Formula & Space group & Functional & 4p-projected electron count per Ge site in the occupied bands & Mean energy of the filled germanium 4p states measured from the Fermi level [eV] \\
\hline
Ti2Ir5Ge & Pbam & r2SCAN meta-GGA & 3.0 & -5.20 \\